First-principles data

Formula & Symmetry & Case & Functional & Result \\
\hline
HfVSi2O7 & C2 & neutral He interstitial, 33-atom cell & B1WC & calculated widest DOS gap near the Fermi level E$_{F}$ 3.121 eV; calculated HOMO-LUMO energy gap ΔE$_{HL}$ 3.121 eV; M$_{tot}$ per cell 9 Bohr magnetons; maximum spin magnetic moment on a single atom 2.655 Bohr magnetons \\
thallium iodate & R3m, rhombohedral & neutral point defect V$_\text{Tl}$, 45-atom cell, from the pure elements & PBEsol & formation energy 2.58 eV \\